| Crystal | System | Functional | Wiberg bond index (WBI) for the incipient Hf–Cl bond |
|---|---|---|---|
| first transition state in the aqueous cleavage of the Hf-O bond of Hf(OH)3-OSi(OH)3 (a cluster model of a silicate of Hf) by HCl | 3 further explicit waters, etchant at 1 mol/L, its parts already together, a path on which the metal first binds the new group; at this point: Hf-Cl forms | ωB97M-V/SMD//B3LYP-D4 | 0.20 |